Simulation summary

Compound & Symmetry & System & measured & Method & Remark & Result \\
\hline
boron nitride & F$\bar{4}$3m & Fe$_\text{B}$ center, spin magnetic moments of 0 and 1 μB in charge states +1 and 0, respectively, metastable in charge state 0 & - & HISS & a lower electronic state was found; this method missed its lab check & (+/0) donor level above the valence band 2.10 eV; (+/0) donor level below the conduction band 4.55 eV \\
cassiterite (tin dioxide) & - & Bi$_\text{Sn}$ center, net magnetization 1 μB (q = 0), 0 μB (q = -1) & - & DFT-r2SCAN & this method missed its lab check & (0/-) acceptor level above the valence band 1.72 eV; (0/-) acceptor level below the conduction band 0.06 eV \\
an adatom of K on free-standing monolayer GaSe & - & - & - & dielectric-dependent range-separated hybrid r2SCAN & depends on the cell's size; one charge is never the lowest (negative U); such values missed their lab check & (0/-) acceptor level above the valence band 2.89 eV; (0/-) acceptor level below the conduction band 0.85 eV; absolute (0/-1) transition level (vacuum level = 0) -3.91 eV \\
anatase (titanium dioxide) & - & Ca$_\text{Ti}$ center & - & DD-RSH-CAM & a charge may not be stable & (0/-) acceptor level above the valence band 1.85 eV; (0/-) acceptor level below the conduction band 2.81 eV \\
single Ni atom adsorbed on free-standing puckered GeS monolayer & - & - & - & rev-vdW-DF2 & the same atoms are lower as another defect; such values missed their lab check & (+/0) donor level above the valence band -0.14 eV; (+/0) donor level below the conduction band 1.80 eV; absolute (+1/0) transition level (vacuum level = 0) -5.30 eV; (0/-) acceptor level above the valence band 1.32 eV; (0/-) acceptor level below the conduction band 0.33 eV; absolute (0/-1) transition level (vacuum level = 0) -3.83 eV \\
interstitial W atom in amorphous hydrogenated silicon carbonitride, a-SiCN:H, containing 39 at.% H & - & mean over the most stable site of each cell & - & DD-PBE0 on r2SCAN geometries & not checked against measurements; the glass is a bond-switching model & (2+/+) double donor level above the valence band 1.69 eV; (+/0) donor level above the valence band 2.18 eV \\
C-type dysprosium sesquioxide & - & substitutional Cu impurity at the Dy site, 8a site, CN = 6 (O), d_avg = 2.28 Å & - & DFT-HSE06 & less sure for a partly filled d or f shell; a charge may not be stable; the host's gap may be too narrow; this method missed its lab check & (+/0) donor level above the valence band 0.51 eV; (+/0) donor level below the conduction band 4.96 eV \\
β-gallium oxide & C2/m & Zn$_\text{Ga}$ center, Ga sublattice position coordinated by 4 O atoms, mean separation 1.84 Å, total spin magnetization 1 μB (charge state 0), 0 μB (charge state -1), metastable state of the -1 defect & Ga2O3 (β, C2/m): defect level above the valence band = 0.79 eV (film, for Zn, deep acceptor, Zn on Ga site, Mg-Zn co-doped, optical absorption) & DFT-r2SCAN & this method missed its lab check & (0/-) acceptor level above the valence band 0.40 eV; (0/-) acceptor level below the conduction band 2.62 eV \\
diamond (carbon) & - & Mo$_\text{C}$ center, lowest-energy structure taken separately for each charge & - & DFT-HSE06 & - & (+/0) donor level above the valence band 0.78 eV; linear pressure coefficient of ε(+1/0) − E$_{VBM}$ 1 meV/GPa; pressure derivative of the (+1/0) level depth below the conduction-band minimum 4 meV/GPa \\
Ru interstitial in a-ZrSiO$_4$ & - & mean over the most stable site of each cell & - & r2SCAN+rVV10 on r2SCAN geometries & not checked against measurements; a learned potential made the glass & (4+/3+) transition level above the valence band 0.78 eV; (3+/2+) triple donor level above the valence band 1.63 eV; (2+/+) double donor level above the valence band 2.02 eV; (+/0) donor level above the valence band 2.82 eV; (0/-) acceptor level above the valence band 3.62 eV \\
hafnon (hafnium silicate) & - & Fe$_\text{Hf}$ center, net magnetization 5 μB (q = -1), 4 μB (q = -2) & - & DD-r2SCAN & - & (-/2-) double acceptor level above the valence band 4.83 eV; (-/2-) double acceptor level below the conduction band 3.76 eV \\
ordered In$_{0.5}$Al$_{0.5}$P & P$\bar{4}$m2 & Ba$_\text{In}$ center & - & r2SCAN with HSE06 band edges & this method missed its lab check & (+/0) donor level above the valence band 0.46 eV; (+/0) donor level below the conduction band 1.80 eV; (0/-) acceptor level above the valence band 0.81 eV; (0/-) acceptor level below the conduction band 1.46 eV \\